formula  case  method  remark  net Rh loading per cycle at T = 100 °C [atoms/nm²]  net Rh loading per cycle at T = 200 °C [atoms/nm²]
plasma-free ALD of Rh metal on Rh(111) with the Rh(I) precursor CpRh(CO)2 and H$_2$  doses: 10 Pa for 2 s then 100 Pa for 10 s, with 5 s purges  a mean-field microkinetic model on r2SCAN+rVV10//rev-vdW-DF2 (worse than guessing on published processes)  this model missed its lab check; the model has no sink for the precursor's carbon, so any that stays limits growth; the slab's lower magnetic state isn't used; no growth of Rh; that may be false, as this functional puts deposition too far uphill  0.020  0.098